Simulation summary

SnCu6Ge (P-6m2); r²SCAN; average QTAIM charge of Cu: -0.02 e; average QTAIM charge of Sn: 0.22 e; average QTAIM charge of Ge: -0.13 e
Ir3Fe (Cmmm); r²SCAN; average QTAIM charge of Fe: 0.84 e; average QTAIM charge of Ir: -0.28 e
Al2Ti6Ge (P-62m); r²SCAN; average QTAIM charge of Ti: 0.85 e; average QTAIM charge of Al: -1.53 e; average QTAIM charge of Ge: -2.05 e
TiWNi6 (P-6m2); r²SCAN; average QTAIM charge of Ti: 1.49 e; average QTAIM charge of W: 0.79 e; average QTAIM charge of Ni: -0.38 e
C7H2F5NO (P21/c); r2SCAN+rVV10; average QTAIM charge of C: 0.70 e; average QTAIM charge of H: 0.51 e; average QTAIM charge of O: -1.25 e; average QTAIM charge of N: -1.34 e; average QTAIM charge of F: -0.67 e
CeCr3B4O12 (R32); r2SCAN+U; average QTAIM charge of Ce: 2.24 e; average QTAIM charge of Cr: 1.96 e; average QTAIM charge of B: 2.42 e; average QTAIM charge of O: -1.48 e
Zr6Hf3Sc (C2/m); r²SCAN; average QTAIM charge of Sc: 1.24 e; average QTAIM charge of Hf: -0.55 e; average QTAIM charge of Zr: 0.07 e
ScCu2Rb2S4 (C2/m); r²SCAN; average QTAIM charge of Rb: 0.80 e; average QTAIM charge of Cu: 0.54 e; average QTAIM charge of Sc: 1.87 e; average QTAIM charge of S: -1.14 e